Calculated properties

When CdSr2As2 (Cmc2_1) is calculated with mTASK, the calculated widest DOS gap near the Fermi level E_F is 1.838 eV and the calculated energy of the lowest unoccupied state relative to the highest occupied state is 1.838 eV.
We ran r²SCAN+rVV10 on Cr substituting for Ti in tetragonal PbTiO3 (P4mm) (1 in 8) (remark: doubtful: the run may have ended in a false, metastable or unconverged electronic or spin state) and found that its calculated widest DOS gap near the Fermi level E_F is 1.409 eV and its calculated energy of the lowest unoccupied state relative to the highest occupied state is 0.000 eV.
We ran LDA on KScS2 (R-3m) and found that its calculated widest DOS gap near the Fermi level E_F is 1.594 eV and its calculated energy of the lowest unoccupied state relative to the highest occupied state is 1.594 eV.
When the point defect Pb_Tl (site 1 of 2) in Tl6SBr4 (P4/mnc) (1 out of 24) is calculated with HISS, the calculated widest DOS gap near the Fermi level E_F is 2.219 eV and the maximum local spin moment is 0.060 Bohr magnetons.
When a neutral N vacancy in a sheet of PdN2O6 (36-atom cell) is calculated with r2SCAN, the calculated widest DOS gap near the Fermi level E_F is 1.342 eV and the calculated energy of the lowest unoccupied state relative to the highest occupied state is 1.342 eV.
We ran B3PW91 on In8P3As5 (R3m) and found that its calculated widest DOS gap near the Fermi level E_F is 0.927 eV and its calculated energy of the lowest unoccupied state relative to the highest occupied state is 0.927 eV.
We ran HSE06 on Ga3BP4 (P-4m2) and found that its calculated widest DOS gap near the Fermi level E_F is 1.414 eV and its calculated energy of the lowest unoccupied state relative to the highest occupied state is 1.414 eV.
When the neutral point defect V_K (4-fold site) in Fe2K6O5 (Cm) (26-atom simulation cell) is calculated with r2SCAN (remark: doubtful), the calculated widest DOS gap near the Fermi level E_F is 1.176 eV.
We ran PBEsol on the point defect Sb_S in TaRb2SCl5 (I4mm) (1 out of 4) and found that its calculated widest DOS gap near the Fermi level E_F is 1.148 eV and its calculated energy of the lowest unoccupied state relative to the highest occupied state is 0.000 eV.
We ran r2SCAN on SnInI3 (R-3) and found that its calculated widest DOS gap near the Fermi level E_F is 1.694 eV and its calculated energy of the lowest unoccupied state relative to the highest occupied state is 1.694 eV.
When the point defect P_O (site 4 of 4) in RbSO4F (P-1) (1 out of 16) is calculated with PBEsol (remark: doubtful), the calculated widest DOS gap near the Fermi level E_F is 1.842 eV.
When Mg3CdS2Se2 (Cmm2) is calculated with sX-LDA, the calculated widest DOS gap near the Fermi level E_F is 2.702 eV and the calculated energy of the lowest unoccupied state relative to the highest occupied state is 2.702 eV.